Simulation summary

Crystal & Space group & System & Theory & Remark & Result \\
\hline
a-In-Ga-O (In:Ga = 1:1) containing an H_i defect & - & mean over sites, E$_F$ = E$_c$, versus ½H$_2$ & HISS & a learned potential made the glass; not checked against measurements & formation energy (charge +1) -0.40 eV; formation energy (charge -1, counting only the hydride at -1) 0.80 eV \\
HfCl$_4$ on an unpassivated Ge(100) wafer surface, p(2×2) with buckled dimers & - & non-dissociative adsorption, θ = 0.78 nm⁻² & RPBE-D3//r2SCAN+rVV10 & the same calculation in r2SCAN+rVV10 missed its lab check & adsorption energy (negative if bound) -0.80 eV \\
coherently strained Pd on Mo(110) & - & - & RPBE & the same calculation in r2SCAN+rVV10 missed its lab check on wetting; this method wrongly makes the bulk metal magnetic & energy per atom to add monolayer 1 from the unstrained bulk metal (negative if it wets) -0.80 eV; energy per atom to add monolayer 2 from the unstrained bulk metal 0.03 eV; energy per atom to add monolayer 3 from the unstrained bulk metal 0.12 eV; change in surface energy from the first monolayer, against the bulk metal -1.79 J/m² \\
In–P oxidation by Br$_2$(aq) in InP modeled as the InCl$_2$(H$_2$O)-PH$_2$ cluster & - & 3 additional explicit water molecules, 1 M etchant, stepwise oxidation & LC-ωPBE-D3(BJ)/SMD//B3LYP-D4 & this method missed its lab check; includes the metal's uptake of water; the metal may hold too few waters & Gibbs energy of the reactant complex relative to the separated reactants (25 °C) 13.7 kJ/mol; Gibbs energy of the intermediate relative to the separated reactants (with the bond whole and no new group other than water on the metal after the oxidant has split, 25 °C) -173.4 kJ/mol; Gibbs energy of the product complex relative to the separated reactants (25 °C) -254.8 kJ/mol \\
monoclinic Ga$_2$O$_3$ & - & interstitial O, charge +1, spin 1/2, about C1 symmetry, nucleus: Ga with 6 O at 1.92 to 2.06 Å, 2.94 Å from the atom with the most spin & PBEsol on HSE06 geometries & - & quadrupole coupling eQVzz/h of ⁶⁹Ga -10.5 MHz; net spin on the atom (in its Voronoi cell) -0.002 electrons \\
Mo5Si3 & I4/mcm & Mo-Si divacancy & r2SCAN + transition-state theory with r2SCAN vibrations & this method missed its lab check on diffusion in compounds; a lower path may exist & log10 of the defect's own diffusion coefficient in cm²/s at 300 °C (in the basal plane) -27.6 \\
rutile SnO$_2$ & - & Zr dopant on a Sn site, charge state 0, defect concentration 1×10²⁰ cm⁻³, orientational average & r2SCAN + T-matrix and Boltzmann transport & this method missed its lab check & lattice thermal conductivity at 300 K (with only the defect's mass change) 45.9 W/(m K); lattice thermal conductivity at 300 K (with only the defect's force-constant change) 42.5 W/(m K) \\
gaseous MoBr4 & - & - & ωB97M-V//PBE0-D3(BJ) & - & energy of the broken-symmetry singlet relative to the triplet 30.7 kJ/mol \\
reaction of H$_3$PO$_4$ with Sn(OH)$_3$(OGa(OH)$_2$(H$_2$O)) in aqueous solution to form P(O)(OH)$_2$(OGa(OH)$_2$(H$_2$O)) and Sn(OH)$_4$ & - & 1 mol dm⁻³ in pure water, undissociated forms, no explicit solvent & ωB97M-V/C-PCM//B3LYP-D4 & checked against only a few measurements & Gibbs energy of reaction at 25 °C -37.5 kJ/mol \\
gaseous (SiMeCl2)2⁺ & - & doublet, cation of: 1,1,2,2-tetrachloro-1,2-dimethyldisilane & ωB97X-D3(BJ) & - & C-H bond length 1.100 Å; Si-C bond length 1.831 Å; Si-Cl bond length 1.999 Å; Si-Si distance 2.586 Å \\
tetragonal (P42/nmc) Hf0.5Zr0.5O2 with Nb on 12.5% of the cation sites and N on 6.25% of the anion sites & - & stress-free, one quasi-random Hf14Zr14Nb4O60N4 cell & HSE06 on r2SCAN+rVV10 geometries & not checked against measurements & highest filled level relative to the polar Pca21 phase's (aligned at the anions) -0.16 eV; lowest empty level relative to the polar Pca21 phase's (aligned at the anions) 0.33 eV \\
an isolated pair of neutral Li and Ta atoms & - & lowest electronic state found, classical scattering by the repulsive part of the potential, by centre-of-mass energy & scalar-relativistic CCSD(T) & not checked against measurements & momentum-transfer cross section (at 100 eV) 2.10 Å²; momentum-transfer cross section (at 300 eV) 1.13 Å²; momentum-transfer cross section (at 1000 eV) 0.510 Å²; momentum-transfer cross section (at 3000 eV) 0.216 Å² \\
amorphous HfO$_2$ with 6.7 OH/nm² & - & reaction [C5H7O2]* + Hf(MeCp)2Me(OMe) → Me* + [C5H7O2]Hf(MeCp)2(OMe)* (Hf(MeCp)2Me(OMe) = methoxo(methyl)bis(methylcyclopentadienyl)hafnium) at a full inhibitor layer of acetylacetone (enol) (bound by Hacac + OH* → C5H7O2* + H2O; 3.3 per nm²), 1.19 nm² periodic slab, gas held at 10 Pa & transition-state theory on rev-vdW-DF2//r2SCAN+rVV10 & not checked against measurements; a product has no bond to the surface, and might desorb; an unconfirmed saddle; one patch of a glass that a learned potential made; the product can fall back, so it assumes a further step that takes 1 s; with estimated vibrations & log10 of the net rate per site in s⁻¹, ignoring competing reactions (150 °C) -22.8; log10 of the net rate per site in s⁻¹, ignoring competing reactions (250 °C) -19.3; log10 of the net rate per site in s⁻¹, ignoring competing reactions (350 °C) -18.1 \\
dissociative (e,2e) reaction of gas-phase RuF(CO)$_3$ leading to neutral Ru(CO)$_3$ and the F⁺ ion & - & - & ωB97M-V//ωB97X-D3(BJ) & not checked against measurements & thermochemical threshold energy at 0 K 21.80 eV \\
aqueous conversion of [Fe(NH3)(H2O)5]²⁺ (octahedral, quintet) to [Fe(NH3)(H2O)4]²⁺ (trigonal bipyramidal, quintet) & - & balanced with H2O(l) & PBE0-D3(BJ)/SMD//B3LYP-D4 with no outer waters & not checked against measurements & standard Gibbs energy change at 25 °C 9.5 kJ/mol \\
reaction RuO(tmm)* → Ru(tmm)* + O* on Ru(10-15) & - & tmm: trimethylenemethane & rev-vdW-DF2 & this method puts whole depositions too far uphill & reaction energy (each species adsorbed separately) -0.03 eV \\
gas-phase reaction Pd(dmap)2 + H2O → Pd(OH)(dmap) + Hdmap & - & dmap: 1-dimethylamino-2-propoxo & ωB97M-V//PBE0-D3(BJ) & not checked against measurements; the saddle lies below the separated products; the barrier from the reactants' complex may be much higher & activation enthalpy at 298 K (one step, from separated reactants) 53.1 kJ/mol; Gibbs energy of activation at 298 K and 1 bar (one step, from separated reactants) 98 kJ/mol; Gibbs energy of activation at 500 K and 1 bar (one step, from separated reactants) 129 kJ/mol; Gibbs energy of activation at 700 K and 1 bar (one step, from separated reactants) 160 kJ/mol \\
decomposition of adsorbed Si(CH$_3$)$_2$(CHCH$_2$) to adsorbed Si(CH$_3$)(CHCH$_2$) and adsorbed CH$_3$ on Al-terminated θ-CuAl$_2$(001) & - & - & r2SCAN+rVV10//rev-vdW-DF2 & not checked against measurements & reaction energy (each species adsorbed separately) 0.17 eV \\
bixbyite Y$_2$O$_3$ & - & vacancy–N defect pair ($\mathrm{V_{Y}}$–$\mathrm{N_{O}}$), ground-state configuration in each charge state & r²SCAN & the supercell may bias an open shell's anisotropy; not checked against measurements & slope of the formation energy with tensile biaxial strain in the (001) plane (charge +1, Fermi level at the valence band top, minimum over orientations) -33 meV/%; slope of the formation energy with tensile biaxial strain in the (001) plane (charge +1, Fermi level at the valence band top, maximum over orientations) 66 meV/%; slope of the formation energy with tensile strain under uniaxial stress along [110] (charge +1, Fermi level at the valence band top, minimum over orientations) -21 meV/%; slope of the formation energy with tensile strain under uniaxial stress along [110] (charge +1, Fermi level at the valence band top, maximum over orientations) 74 meV/% \\
the reaction MoO2Br2* + B* → MoO2Br* + BBr* on Mo(111) & - & - & RPBE//rev-vdW-DF2 & only an estimate, as no saddle converged; a reactant or product has no intact minimum & activation barrier from the separately adsorbed reactants 0.86 eV \\
isolated Cl⁰–Tl⁰ atom pair & - & lowest state identified, negative values mean the thallium end is negative & scalar-relativistic r2SCAN & - & dipole moment (0.3 Å apart) 3.91 D; dipole moment (0.35 Å apart) 1.22 D; dipole moment (0.4 Å apart) 4.31 D; dipole moment (0.45 Å apart) 3.22 D; dipole moment (0.5 Å apart) -0.20 D; dipole moment (0.6 Å apart) -3.15 D \\
gas-phase reaction Zr(NMe2)3(OtBu) → Zr(NMe2)2(OtBu) + NMe2 & - & - & ωB97M-V//PBE0-D3(BJ) & not checked against measurements & bond dissociation enthalpy at 298 K 366.8 kJ/mol; Gibbs energy of reaction at 298 K and 1 bar 309 kJ/mol; Gibbs energy of reaction at 500 K and 1 bar 268 kJ/mol; Gibbs energy of reaction at 700 K and 1 bar 228 kJ/mol \\
bare Cu(111) & - & reaction RuO4 → RuO3* + O* at a full inhibitor layer of 2,2,6,6-tetramethyl-3,5-heptanedione (enol) (bound by Hthd → C11H19O2* + ½ H2; 1.3 per nm²), 1.48 nm² cell, gas at 10 Pa & transition-state theory on rev-vdW-DF2//r2SCAN+rVV10 & not checked against measurements; from a constrained structure, not a true saddle; the inhibitors move aside, over an unknown barrier; the product can fall back, so it assumes a further step that takes 1 s; with estimated vibrations & log10 of the net rate per site in s⁻¹, ignoring competing reactions (150 °C) -6.6; log10 of the net rate per site in s⁻¹, ignoring competing reactions (250 °C) -5.2; log10 of the net rate per site in s⁻¹, ignoring competing reactions (350 °C) -4.3 \\
Ga vacancy with added 2 H near the interface of amorphous SiO2 on amorphous InGaZnO4 (model 2) & - & 2.4 Å from interface 1 on the amorphous InGaZnO$_4$ side & r²SCAN & one site in one model; a metastable level in HSE06; the defect moves or rebonds away from this site; includes a wider rearrangement of the stack; the same calculation in HSE06 missed its lab check & transition level above valence band of amorphous InGaZnO4 (+3/+2) 0.22 eV; transition level above valence band of amorphous InGaZnO4 (+2/+1) 0.24 eV; transition level above valence band of amorphous InGaZnO4 (+1/0) 0.99 eV \\
InGaZnO4 & P2/m & Al on Ga's site next to interstitial H, Ga and Zn ordered in rows, charge +1 & r²SCAN & such values missed their lab check, which had only other elements & initial-state Zn 2p binding-energy shift from the perfect crystal (mean over 2 atoms 2.7 Å from the defect's centre) 0.68 eV; initial-state In 3d binding-energy shift from the perfect crystal (one atom 3.0 Å from the defect's centre) 0.48 eV; initial-state Ga 2p binding-energy shift from the perfect crystal (one atom 3.3 Å from the defect's centre) 0.63 eV; initial-state Zn 2p binding-energy shift from the perfect crystal (mean over 2 atoms 3.9 Å from the defect's centre) 0.44 eV; initial-state Zn 2p binding-energy shift from the perfect crystal (mean over 2 atoms 4.2 Å from the defect's centre) 0.25 eV \\
a-InGaZnO (In:Ga:Zn = 4:2:3) & - & Zn atom (bonded to 4 O; 3.67 Å from the defect) at an O vacancy (charge 0; the missing O was bonded to 3 In and 1 Zn; nearest metals In at 1.9 Å, In at 2.2 Å, Zn at 2.3 Å, In at 2.3 Å and Zn at 3.2 Å) & HSE06 on r2SCAN geometries & such values missed their lab check; a learned potential made the glass; it may ionize in a larger cell & quadrupole coupling C_Q of ⁶⁷Zn 16.1 MHz \\
Rh & Fm-3m & jump of one solute Pd atom into a neighboring Rh vacancy, 2.69 Å jump with fractional vector 0, 0.5, 0.5 & r²SCAN & not checked against measurements & energy barrier 1.34 eV \\
orthorhombic Ru2 Si1 & Pnma & Si vacancy & RPBE + transition-state theory with r2SCAN vibrations & the same calculation in r2SCAN missed its lab check on diffusion in compounds; its lowest form is Ru vacancy plus Ru on Si's site & log10 of the defect's own diffusion coefficient in cm²/s at 300 °C (along b) -17.5 \\
polar Pca2_1 ZrO$_2$(001) slab between two RhAl(110) electrodes held at the same potential & - & t = 8 cation planes, RhAl (CsCl type) strained to film, abrupt, single-domain, P relative to Fm-3m fluorite, planes numbered along +P & r2SCAN+rVV10 & not checked against measurements & density of states at the Fermi level in cation plane 7 0.0042 per eV per cation; density of states at the Fermi level in cation plane 8 0.076 per eV per cation \\
reaction 2 Co(CH2CHCH2)(CO)3(g) + SiH2Cl2(g) → Co2Si(s) + C2H4(g) + 2 C2H2(g) + 6 CO(g) + H2(g) + 2 HCl(g) & - & - & r2SCAN+rVV10//rev-vdW-DF2 & this method missed its lab check, putting depositions too far uphill & electronic reaction energy 10.44 eV; reaction free energy with each gas at 1 bar (200 °C) 3.64 eV; reaction free energy with each gas at 1 bar (300 °C) 2.38 eV; reaction free energy with each gas at 1 bar (400 °C) 1.14 eV \\
reaction of water with Ge(OH)$_3$-OSiH$_3$ (SiGe oxide cluster model) that breaks the Ge–O bond in aqueous solution & - & associative mechanism, in pure water, 3 extra water molecules treated explicitly & LC-ωPBE-D3(BJ)/SMD//B3LYP-D4 & this method missed its lab check; the change with temperature is unreliable & log10 of the Eyring rate per bond in s⁻¹ (80 °C, in pure water) 3.2; log10 of the Eyring rate per bond in s⁻¹ (160 °C, in pure water) 3.1 \\
F on O's site in amorphous In-Ga-Zn oxide (In:Ga:Zn = 1:4:1) & - & at an O site originally bonded to Ga at 1.88 Å, Ga at 1.89 Å, Ga at 2.00 Å, Fermi level at the conduction band minimum, against ½F2 and ½O2 & r²SCAN & a learned potential made the glass; not checked against measurements; one site in one model; may include the glass's own relaxation; the ion has left its site, so it's more like an interstitial near a neutral vacancy; includes a lasting rearrangement of the glass & formation energy (charge -1) 0.74 eV \\